Computed values

formula, symmetry, theory, remark, result
IrB2, Pmmn, MS-B86bl, -, density of states within about 0.4 eV of the Fermi level 0.270 states/eV per atom
LaCuAl3, Fmm2, HSE06, -, density of states within about 0.4 eV of the Fermi level 0.241 states/eV per atom
Ti3NbW2Al2, I4mm, rMS-RPBEl, -, density of states within about 0.4 eV of the Fermi level 0.598 states/eV per atom; energy of mixing from Ti2WAl and Nb2WAl in the P4/mmm structure -17.13 meV/atom
Zr3MoS4Se2Te2, P1, rVV10, doubtful: it relaxed to a cell whose proportions differ from the given one's by over 8%, density of states within about 0.4 eV of the Fermi level 0.495 states/eV per atom; spin polarisation near the Fermi level 3.69 %; largest spin moment on one atom 1.004 μB; energy of mixing from Mo2S2SeTe and Zr2S2SeTe in the Cm structure 50.15 meV/atom